| Crystal | Space group | System | Theory | Remark | Result |
|---|---|---|---|---|---|
| Pd4AuSe8 | F-43m | 197Au Mössbauer spectrum | r²SCAN | - | quadrupole splitting (Au) 0.00 mm/s |
| orthorhombic CaCuAl | Pbcm, #57 | - | r²SCAN | - | unscreened plasma energy of free electrons 3.62 eV; least unscreened plasma energy over polarisations 2.79 eV; lowest plasmon 12.44 eV; plasmonic quality −ε1/ε2 at 633 nm 0.77; sunlight absorbed by an opaque piece 33 %; daylight through a 10 nm film 31 % |
| cubic TiCoRhGe | F-43m, #216 | - | r²SCAN | - | magnetisation 0.43 T; spin polarisation at Fermi level 100 % |
| triclinic CaCrP2O7 | P-1, #2 | - | r2SCAN+U | - | bulk modulus 67 GPa |
| tetragonal VNi9Ge2 | P4/mmm, #123 | - | r²SCAN | - | resistivity times mean free path along worst axis 50.5 ×10⁻¹⁶ Ω m² |
| tetragonal Tb5Au2Sb | I4/mcm, #140 | - | r²SCAN | metallic, and in good metals electrons carry most of the heat | bulk over shear modulus 2.55; longitudinal sound speed 3.21 km/s; transverse sound speed 1.63 km/s; mean sound speed 1.83 km/s; Debye temperature 182 K; minimum lattice thermal conductivity 0.40 W/(m K) |
| Sr3Pt4As4 | Pmmm | - | r²SCAN | - | volume 22 Å³ per atom |
| Y2Co4AlGe3 | P-4m2 | - | r²SCAN | - | volume 16 Å³ per atom |
| monoclinic Tl4ThSe4 | C2/m, #12 | - | r2SCAN+rVV10 shifted to the HSE06 gap | - | refractive index at long wavelengths 3.00; electronic permittivity 9.00; refractive index at 589 nm 3.56; birefringence at long wavelengths 0.055; birefringence at 589 nm 0.303; onset of direct absorption at 1 per μm 2.07 eV |
| monoclinic LiSO3Br | C2/m, #12 | - | r2SCAN+rVV10 | - | electron mass within layers 2.9 m_e; electron density of states mass 1.6 m_e; effective density of conduction states at 300 K 5e+19 per cm³; distance to the next conduction band 0.39 eV; hole mass 2.8 m_e; hole mass within layers 2.1 m_e |
| rhombohedral Y8PTe4Se3 | R-3m, #166 | - | r2SCAN+rVV10 | - | wavelength (dip in reflectance) 420 nm; reflectance (dip in reflectance) 19 % |
| tetragonal LaYNi2B2N2 | P4mm, #99 | - | r²SCAN | - | wavelength (dip in reflectance) 480 nm; reflectance (dip in reflectance) 31 % |
| rhombohedral FeF3 | R-3, #148 | - | r2SCAN+U+rVV10 | - | distance to the next valence band of its spin 0.00 eV |
| triclinic KCu2TiCl8 | P-1, #2 | - | r2SCAN+U+rVV10 | - | mean spins with what they induce (Cu) 0.50 μB |
| tetragonal BaIrPdIn2 | P4/nmm, #129 | - | r²SCAN | - | permittivity at 633 nm (ε1) -6.3; permittivity at 633 nm (ε2) 17 |
| tetragonal WRu5Si4 | P4/mmm, #123 | - | r²SCAN | - | unscreened plasma energy of free electrons 5.41 eV; least unscreened plasma energy over polarisations 3.69 eV; sunlight absorbed by an opaque piece 46 %; daylight through a 10 nm film 23 %; width of hyperbolic range 0.03 eV; mean interband ε2 from 800 to 2500 nm 16 |
| orthorhombic SrLaAuSeS2 | Cmcm, #63 | - | r2SCAN + spin-orbit coupling | - | valence spin splitting 0.00 meV; valence spin splitting coefficient α 0.00 eV Å; conduction spin splitting 0.00 meV; conduction spin splitting coefficient α 0.00 eV Å |
| tetragonal ScV2Ru3 | P4/mmm, #123 | - | r²SCAN | - | permittivity at 633 nm (ε1) 19; permittivity at 633 nm (ε2) 45 |
| triclinic Cs8CmO6 | P-1, #2 | - | r2SCAN+rVV10 shifted to the HSE06 gap | - | calculated onset above band gap 0.08 eV; onset of direct absorption at 10 per μm 3.67 eV; direct absorption at 589 nm 1.3 per μm; efficiency of an ideal solar cell 0.5 μm thick by direct absorption 16.3 % |
| monoclinic Ca3LaTi4O12 | Pm, #6 | - | HSE | - | sizes of the largest moments within atomic spheres (Ti) 0.19 μB |
| tetragonal TiNi2Al3 | P4/mmm, #123 | - | r²SCAN | - | permittivity at 633 nm (ε1) -2.7; permittivity at 633 nm (ε2) 19 |
| orthorhombic Cu2Cr2O7 | Fdd2, #43 | - | r2SCAN+U | - | nearest neighbours (Cr–O) 1.65 Å; nearest neighbours (Cu–O) 1.91 Å |
| orthorhombic Pd3B | Imm2, #44 | - | r²SCAN | - | resistivity times mean free path along worst axis 15.0 ×10⁻¹⁶ Ω m² |
| orthorhombic ScZrZn | Cmcm, #63 | - | r²SCAN | - | unscreened plasma energy of free electrons 2.93 eV; least unscreened plasma energy over polarisations 2.11 eV; lowest plasmon 14.57 eV; plasmonic quality −ε1/ε2 at 633 nm 0.39; sunlight absorbed by an opaque piece 37 %; daylight through a 10 nm film 27 % |